formula, system, method, remark, electronic energy of the seventh intermediate relative to the separated reactants (with the bond broken and nothing in its place) [kJ/mol], electronic energy of the eighth intermediate relative to the separated reactants (with the bond broken and nothing in its place) [kJ/mol], "electronic energy of the ninth transition state relative to the separated reactants (Ge-O forms, O-O breaks and 3 H transfers) [kJ/mol]", E_el(product complex) − E_el(separated reactants) [kJ mol⁻¹]
"oxidation of the Ge-Si bond of Ge(OH)3-SiH3, a molecular model of SiGe, by CH₃C(O)OOH with HF in aqueous solution", "3 additional explicit water molecules, 1 M preassociated etchant, stepwise oxidation", ωB97M-V/SMD//B3LYP-D4, this method missed its lab check, -60.0, -73.1, -30.1, -522.3